LAK on r2SCAN geometries predicts that a Ga atom (bonded to 4 O at 1.83 to 1.87 Å) in amorphous InGaZnO4 of low density (4.75 g/cm³) (defect-free, quenched sample 3) (remark: such values missed their lab check; a learned potential made the glass) has a quadrupole interaction constant C_Q of the ⁷¹Ga nucleus of -11.2 MHz.